DFT results

Be2GeSe4 (112) surface [I-4]; r2SCAN+rVV10; γ_surf: 0.62 J m⁻²
CaIn4Pb5 (010) surface [Cmmm]; r2SCAN; γ_surf: 0.28 J m⁻²
KNaLi2Mg2Si2S8 [P-4], (100) surface; r2SCAN+rVV10; γ_surf: 0.56 J m⁻²
V3N (101) surface [C2221]; r2SCAN; γ_surf: 2.73 J m⁻²
Li3MgGeP3 (13-3) surface [Cc]; r2SCAN; γ_surf: 0.68 J m⁻²
LaSc3Te6 (10-1) surface [C2/m]; r2SCAN; γ_surf: 0.36 J m⁻²
NaPrSnS3 [P3m1], (0001) surface; r2SCAN+rVV10 (remark: may be polar); γ_surf: 0.39 J m⁻²
SiPO3N [P1], (101) surface; r2SCAN (remark: may be polar); γ_surf: 1.81 J m⁻²
HfSnGeO6 (110) surface [P42nm]; r2SCAN; γ_surf: 1.17 J m⁻²
Sr2TiTaO6 (100) surface [Fm-3m]; r2SCAN+rVV10; γ_surf: 1.54 J m⁻²
BaPt3Zn2 (10-10) surface [P6/mmm]; r2SCAN+rVV10; γ_surf: 1.51 J m⁻²
Bi2Se3 (101) surface [Fddd]; r2SCAN+rVV10; γ_surf: 0.37 J m⁻²
Sc5SiTe5 (20-1) surface [C2/m]; r2SCAN+rVV10; γ_surf: 0.66 J m⁻²
GeSe [Cmc21], (130) surface; r2SCAN+rVV10 (remark: perhaps lowered by a distortion); γ_surf: 0.29 J m⁻²
TlPO3 (011) surface [P212121]; r2SCAN (remark: perhaps lowered by a distortion); γ_surf: 0.24 J m⁻²
Zn2AuGaTe4 (110) surface [I-42m]; r2SCAN+rVV10; γ_surf: 0.39 J m⁻²
Tc5Si3 (111) surface [I4/mcm]; r2SCAN; γ_surf: 2.39 J m⁻²
AgCu2Sc3Se6 (001) surface [C2/m]; r2SCAN; γ_surf: 0.36 J m⁻²
GaGeCN (10-11) surface [R3m]; r2SCAN (remark: may be polar); γ_surf: 2.54 J m⁻²
wurtzite GaP (10-13) surface; r2SCAN; γ_surf: 1.01 J m⁻² [experimental value: GaP (zinc-blende, F-43m): surface energy = 1.9 J/m² ((110) face)]
cubic Mg2Sn (331) surface; r2SCAN+rVV10; γ_surf: 0.75 J m⁻²
TlAuS [Pmma], (012) surface; r2SCAN; γ_surf: 0.27 J m⁻²
MgCdInAsSe2 (11-26) surface [R3m]; r2SCAN; γ_surf: 0.51 J m⁻²
NaFe2Rh3O8 [P4332], (111) surface; r2SCAN+U (remark: may be polar); γ_surf: 1.55 J m⁻²
Cu3Ag [P4/nmm], (001) surface; r2SCAN; γ_surf: 0.97 J m⁻²
ScIr3B (100) surface [Pm-3m]; r2SCAN+rVV10; γ_surf: 2.48 J m⁻²
double perovskite Sr2CaWO6 (011) surface [P21/c]; r2SCAN (remark: perhaps lowered by a distortion); γ_surf: 1.24 J m⁻²
MoTc2Si [P4/mmm], (110) surface; PBEsol; γ_surf: 2.39 J m⁻²
BaSrHgSn (112) surface [P4/nmm]; r2SCAN; γ_surf: 0.55 J m⁻²
LaTh2CuAs4 [I-42d], (321) surface; r2SCAN (remark: perhaps lowered by a distortion); γ_surf: 1.15 J m⁻²
CsB2C12 [P6/m], (0001) surface; r2SCAN; γ_surf: 0.18 J m⁻²
Ni4GeTe2 (0001) surface [R-3m], ISPIN = 1; PBEsol; γ_surf: 0.15 J m⁻²